r²SCAN gives B1 calcium sulfide a density of 2.59 g/cm³, a decomposition energy (negative if stable) of -399 meV/atom and an energy of cohesion of 4.98 eV/atom. As measured, it has a density of 2.59 g/cm³ (oldhamite, cubic) and a cohesive energy of 219.1 kcal/mol, or 4.751 eV per atom (rock salt). r2SCAN+rVV10 predicts that Co3Ag3Sb4 in Pm has a density of 8.86 g/cm³, a decomposition energy (negative if stable) of 110 meV/atom and an energy of cohesion of 3.54 eV/atom. r2SCAN+rVV10 predicts that GeS3 in C2 has a density of 2.89 g/cm³, a decomposition energy (negative if stable) of 13 meV/atom and an energy of cohesion of 3.61 eV/atom. Experimentally, GeS3 (amorphous) has a density of 2.5 g/cm³. r²SCAN gives Ta3B in Cmcm a density of 15.65 g/cm³, a decomposition energy (negative if stable) of 27 meV/atom, an energy of cohesion of 7.96 eV/atom and a Fermi-level density of states of 0.67 per eV per atom. r²SCAN predicts that NiPdGe in P-62m, No. 189 has a density of 9.84 g/cm³, a decomposition energy (negative if stable) of 42 meV/atom, an energy of cohesion of 4.61 eV/atom and a Fermi-level density of states of 0.26 per eV per atom. Measurements on NiPdGe (PbFCl type, P4/nmm) find a density of 9.74 g/cm³ (X-ray density, X-ray diffraction). r²SCAN gives Fe$_6$Al$_9$Ge in P4mm, No. 99 a density of 5.41 g/cm³, a decomposition energy (negative if stable) of 47 meV/atom, an energy of cohesion of 4.20 eV/atom and a Fermi-level density of states of 0.25 per eV per atom. r2SCAN+rVV10 predicts that ZnBe$_2$Te$_3$ in P3$_1$, No. 144 has a density of 5.33 g/cm³, a decomposition energy (negative if stable) of 10 meV/atom and an energy of cohesion of 3.30 eV/atom. r²SCAN gives CuSc2TaN4 in Pbca a density of 6.77 g/cm³, a decomposition energy (negative if stable) of 39 meV/atom and an energy of cohesion of 6.36 eV/atom. r2SCAN+rVV10 predicts that AgZnBSe$_3$ in I-4, No. 82 has a density of 5.81 g/cm³, a decomposition energy (negative if stable) of 38 meV/atom and an energy of cohesion of 3.56 eV/atom. r²SCAN gives Zr$_2$TiN$_4$ in Pbam, No. 55 a density of 6.02 g/cm³, a decomposition energy (negative if stable) of 49 meV/atom and an energy of cohesion of 6.76 eV/atom. r2SCAN+rVV10 predicts that TeS2 in P31 (no spin) has a density of 3.79 g/cm³ and an energy of cohesion of 2.81 eV/atom. r²SCAN gives CrSi3 in Pmma a density of 4.02 g/cm³, a decomposition energy (negative if stable) of 96 meV/atom, an energy of cohesion of 4.48 eV/atom and a Fermi-level density of states of 0.15 per eV per atom. r2SCAN+rVV10 gives MgMn3Te4 in P4/nmm a density of 5.18 g/cm³, a decomposition energy (negative if stable) of 22 meV/atom and an energy of cohesion of 3.44 eV/atom. r²SCAN gives AlGe$_4$ in Cmmm, No. 65 a density of 4.79 g/cm³, a decomposition energy (negative if stable) of 35 meV/atom, an energy of cohesion of 3.79 eV/atom and a Fermi-level density of states of 0.10 per eV per atom. r²SCAN gives NaCdOF in P4/mmm, No. 123 a density of 5.55 g/cm³ and an energy of cohesion of 3.49 eV/atom. r²SCAN predicts that Fe$_{11}$CuAl$_{22}$ in P4mm, No. 99 has a density of 4.91 g/cm³, a decomposition energy (negative if stable) of 21 meV/atom, an energy of cohesion of 4.18 eV/atom and a Fermi-level density of states of 0.10 per eV per atom. r2SCAN+U predicts that Ni$_5$O$_6$ in C2/m, No. 12 has a density of 6.12 g/cm³ and a decomposition energy (negative if stable) of 55 meV/atom. r²SCAN predicts that TlCuMoSe$_2$S$_2$ in C2, No. 5 has a density of 5.13 g/cm³, a decomposition energy (negative if stable) of 79 meV/atom and an energy of cohesion of 3.74 eV/atom. r2SCAN+rVV10 gives Ta$_2$SiO$_7$ in C2/c, No. 15 a density of 6.99 g/cm³, a decomposition energy (negative if stable) of 36 meV/atom and an energy of cohesion of 7.22 eV/atom. r²SCAN predicts that HgZnSe$_2$ in I-42d, No. 122 has a density of 6.81 g/cm³, a decomposition energy (negative if stable) of 9 meV/atom and an energy of cohesion of 2.29 eV/atom. r²SCAN predicts that Ti$_6$VMn$_6$Fe$_2$Ga$_2$Si in C2/m, No. 12 has a density of 6.29 g/cm³, an energy of cohesion of 4.27 eV/atom and a Fermi-level density of states of 0.701 per eV per atom. r2SCAN+U gives Ag3NiNbO5 in P-1 a density of 6.88 g/cm³ and a decomposition energy (negative if stable) of 20 meV/atom. r2SCAN+rVV10 predicts that LiGdHfO$_4$ in Pnma, No. 62 has a density of 8.08 g/cm³, a decomposition energy (negative if stable) of -1 meV/atom and an energy of cohesion of 6.93 eV/atom. r²SCAN gives Li2MnN2 in P42/nmc a density of 3.37 g/cm³, a decomposition energy (negative if stable) of 186 meV/atom, an energy of cohesion of 3.64 eV/atom and a Fermi-level density of states of 0.20 per eV per atom.